## Ni2Si (space group Pnma), bound S–vacancy pair, with the vacancy on the Ni site,, minimum-energy site among the crystallographically distinct Ni positions
PBEsol on rescaled r²SCAN geometries results
remark: not checked against measurements; the small cell strains the interstitial, raising its energy; includes the vacancy's move to another kind of site
log10 of the vacancies per host atom needed to trap half of the S (100 °C): -34.0
log10 of the vacancies per host atom needed to trap half of the S (400 °C): -19.0
log10 of the vacancies per host atom needed to trap half of the S (800 °C): -12.0